Calculations on Mg on Al's site next to interstitial H in θ-Al2O3 [C2/m] (in its lowest form at each charge) with hybrid DFT (HSE06) (remark: not checked against measurements) yield a ΔEf (q = 0) at a hydrostatic volume change ΔV/V0 = -1.5% of 129 meV, a ΔEf (q = 0) at a hydrostatic volume change ΔV/V0 = +1.5% of -128 meV, a ΔE_form (-2% biaxial strain, (001) plane, q = 0) of 345 meV, a ΔE_form (+2% biaxial strain, (001) plane, q = 0) of -324 meV, a ΔE^f (q = 0, σ ∥ [100], ε = -1%) of 64 meV and a ΔE^f (q = 0, σ ∥ [100], ε = +1%) of -62 meV.
Calculations on the etch step (*Si)SiBr3 + HBr(g) → *SiH + SiBr4(g) (HBr breaking the last Si-Si back bond; once the site has reacted with 2 HBr) on H-terminated Si(100)-(2×1) (one H per dimer atom) (in-plane cell area of 1.18 nm²) with HSE06-D3(BJ)//r2SCAN+rVV10 with a ωB97M-V cluster correction (remark: r2SCAN+rVV10 missed its lab check on barriers; a lower path may exist; may include the relief of strain in an etched pit) yield a backward barrier from the surface-bound products of 3.22 eV.
With B2GP-PLYP-D3(BJ)//ωB97X-D3(BJ), we obtain for the formation of the SiH3⁺/H⁻ ion pair in electron collisions with free SiH4 molecules (remark: not checked against measurements) a 0 K thermochemical threshold energy of 11.33 eV.
Calculations on polar orthorhombic HfO2 (space group 29) with cation-site Sr at 3.12% and compensating O vacancies on 1.56% of the O sublattice (Hf31SrO63 SQS (one configuration), (001) film strained biaxially by 0%, collective polarization reversal, o-t-o path) with r2SCAN+rVV10 (remark: the tetragonal structure is distorted) yield a volume per cation at the transition state of 33.44 Å^3 and a computed band gap (at the transition state) of 4.61 eV.
Calculations on the reaction O-Hf(NEt2)3* → O-HfH(NEt2)2* + EtN=CHMe (β-hydride elimination; following O-H* + Hf(NEt2)4 → O-Hf(NEt2)3* + HNEt2; the grafted Hf is bonded to one O and one OH of the surface) on alpha-cristobalite SiO2 (101) surface, single silanol coverage 4.9 /nm² (surface supercell of 1.63 nm²) with rev-vdW-DF2//r2SCAN+rVV10 (remark: not checked against measurements; other bonds change too) yield a ΔEr to the adsorbed product state, prior to desorption of 1.64 eV.
Calculations on a free-standing (100) film of 12 cation layers cut from antipolar orthorhombic (Pbca) Hf0.5Zr0.5O2 (indexed on a 10.0 × 5.2 × 5.1 Å cell, Hf and Zr in alternate planes, bare) with r2SCAN+rVV10 (remark: not checked against measurements; the k-mesh can miss a band edge) yield a depth of the bulk conduction band minimum below the mean vacuum level of the two faces of 3.31 eV.
With DFT (PBEsol), we obtain for w-GaN:Gd with Gd at 4.17% of cation sites (cell relaxed to zero stress, single Ga46Gd2N48 SQS, all units switched together via the layered hexagonal phase) (remark: the same calculation in r2SCAN+rVV10 missed its lab check; real films switch at far lower fields) a forward-switching intrinsic Ec, from the steepest gradient of the energy–polarization path of 37.3 MV/cm and an ideal coercive field from the steepest point of the switching energy profile, backward of 37.4 MV/cm.
With r2SCAN ΔSCF, we obtain for a Zn atom (neighbours O at 1.92, 1.95 and 1.99 Å; H at 1.71 Å; nearest metal In at 3.21 Å; 1.71 Å from the defect) at interstitial H (charge -1; as H on metal; nearest metals Zn at 1.7 Å, In at 1.9 Å, In at 2.9 Å, Zn at 3.1 Å and In at 3.5 Å) in amorphous In-Ga-Zn oxide (In:Ga:Zn = 5:1:3) (remark: not checked against measurements; a learned potential made the glass; usually not the lowest form at this charge; includes a lasting rearrangement of the glass; without the cell's charged background, about 0.2 eV higher per unit of positive charge) an EB(Zn 2p) − ⟨EB(Zn 2p, defect-free film)⟩ of -0.10 eV.